First-principles data

We ran r2SCAN on SrAgP [I41md] and found that its ΔH_f is -0.83 eV per atom.
When CH3SeCl3 [C2/m] is calculated with r²SCAN+D4, the ΔH_f is -0.34 eV per atom.
We ran r2SCAN on Cs2Zn3N2S [C2] and found that its ΔH_f is -0.37 eV per atom.
When Na4Ni3FeO8 [R-3m] is calculated with r²SCAN+U, the ΔH_f is -1.44 eV per atom.